{"formula": "VV⁰ in 3C-SiC with back Sn+Ge+Ge at (+0.4, −2, −2)% strain", "xc": "Our DFT code (PBE, 216 sites)", "zero-field splitting parameter D [MHz]": 1061, "E [MHz]": 85.4, "isotropic hyperfine coupling of ¹³C at C1 [MHz]": 87.4, "b(¹³C) at C1 [MHz]": 17.5}
{"formula": "NV⁻ center in diamond with two Ge atoms at back sites under (−2, −2, +2)% strain", "xc": "Our DFT code (PBE, 216 sites)", "zero-field splitting parameter D [MHz]": 2455, "b(¹³C) at C1 [MHz]": 24.3}
{"formula": "NV⁻ in 3C-SiC with side C+C and back Sn at (+2, +2, 0)% strain", "xc": "VASP (HSE06)", "zero-field splitting parameter D [MHz]": 330.7, "E [MHz]": 1280, "isotropic hyperfine coupling of ¹³C at C1 [MHz]": 64.9}